DFT results

revPBE run on B2 RuAl [Pm-3m, no. 221], +1% biaxial strain in the (001) plane finished: density of electronic states g(E) within roughly 0.2 eV on either side of the Fermi level = 0.800 states/eV per atom, ⟨vF⟩ = 5.497 10⁵ m/s